Simulation summary

Compound	Symmetry	System	Theory	Result	experimental value
NaAgAl2Se4	I-4	-	r2SCAN+rVV10	bulk modulus 47 GPa	-
NaGdTiO4	Pbcm	-	DFT (r2SCAN)	bulk modulus 118 GPa	-
TlBa2W2ReO12	C2/c	-	DFT (r2SCAN)	mean surface energy of the equilibrium shape 0.26 J/m²; share of the equilibrium shape on its main form of face 57 %; flatness of the equilibrium shape 3; elongation of the equilibrium shape 1.06; sphericity of the equilibrium shape 0.75; formation energy of a 5 nm particle -2.421 eV per atom	-
BeGa2Se4	I-4	(103) surface	r2SCAN+rVV10	surface energy 0.70 J/m2	-
(01-13) Rh5CuIn6 surface	P-3m1	-	r2SCAN+rVV10	work function 4.60 eV	-
(11-20) W18CS35 surface	P3m1	-	r2SCAN+rVV10	surface energy 2.25 J/m2	-
CdBeS2	I-42d	substitutional phosphorus impurity at the sulfur site (PS)	the study of a defect (r2SCAN+rVV10, against HSE06's band edges, with one trapped carrier's self-interaction removed)	defect's formation energy in mid-gap, under the growth that favours it 1.01 eV	-
SrCo2Ga5	Immm	-	DFT (r2SCAN)	computed band gap 0.00 eV	-
(101) CuPt7Sn8Te8 surface	P1	-	RPBE	adsorption energy of O by RPBE 0.66 eV; adsorption energy of CO by RPBE -0.68 eV; adsorption energy of O less that of CO by RPBE 1.34 eV	-
β-Ga2O3	C2/m	no spin	DFT (r2SCAN)	density 5.93 g/cm³; cohesive energy 4.93 eV/atom	Ga2O3 (C2/m): cohesive energy 4.94 eV per atom (heats of formation); Ga2O3 (beta, C2/m): density 5.88 g/cm³
Ti15W17	Fm-3m	(110) surface	DFT (r2SCAN)	surface energy 2.62 J/m2	-
MnFeCo2	P4/mmm	-	DFT (r2SCAN)	volume 11.5 Å³/atom	-
Ni3Mn3V4O16	C2221	-	r2SCAN+U	bulk modulus 120 GPa	-
Bi2Hf31Ti11O88	P1	-	DFT (r2SCAN)	density 8.99 g/cm³; energy above competing phases 44 meV/atom; cohesive energy 7.33 eV/atom	-
Rb4Y2CdHfO8	Cmce	-	G0W0 with the Bethe-Salpeter equation (from r2SCAN)	computed optical gap by G0W0 and the Bethe-Salpeter equation 4.44 eV; computed binding energy of the exciton that the optical gap counts 0.55 eV	-
Be26GeS27	F-43m	-	DFT (r2SCAN)	computed band gap 1.07 eV	-